Compound  Symmetry  Theory  Remark  Highest-frequency Γ mode without LO–TO splitting [1/cm]
tetragonal CaRhSb$_{2}$  P4/nmm  PBEsol  without LO-TO splitting  208
tetragonal rubidium calcium fluoride  P4/mbm  LDA  without LO-TO splitting  473